Calculated properties

harmonic transition-state theory on rev-vdW-DF2 gives the reaction Ru(CH2CHCHCH)(PhEt)* → Ru(PhEt)* + CH2CHCHCH* on Ru(10-15) (PhEt: ethylbenzene) (remark: this method missed its lab check on barriers) a log10 kf(200 °C) in s⁻¹ of 8.8, a log10 kf(300 °C) in s⁻¹ of 9.6, a log10 kf(400 °C) in s⁻¹ of 10.1 and a log10 of the reverse rate constant in s⁻¹ at 300 °C, per site at unit coverages of 8.1.
harmonic transition-state theory on optB88-vdW//rev-vdW-DF2 predicts that the reaction HCOOH* + F* → HCOO* + HF* on Mo(321) (remark: the same calculation in rev-vdW-DF2 missed its lab check on barriers) has a log10(kf/s⁻¹) at 200 °C, per site at unit coverages of 5.6, a log10(kf/s⁻¹) at 300 °C, per site at unit coverages of 6.8, a log10(kf/s⁻¹) at 400 °C, per site at unit coverages of 7.6 and a log10 of the reverse rate constant in s⁻¹ at 300 °C, per site at unit coverages of 11.5.
harmonic transition-state theory on r2SCAN+rVV10//rev-vdW-DF2 predicts that the reaction CH2CCHC* + O* → CHCCHC* + OH* on the Rh(111) surface (remark: the same calculation in rev-vdW-DF2 missed its lab check on barriers; the slab's lower magnetic state isn't used) has a log10(kf/s⁻¹) at 200 °C, per site at unit coverages of -2.9, a log10(kf/s⁻¹) at 300 °C, per site at unit coverages of -0.1, a log10(kf/s⁻¹) at 400 °C, per site at unit coverages of 1.9 and a log10 of the reverse rate constant in s⁻¹ at 300 °C, per site at unit coverages of 1.0.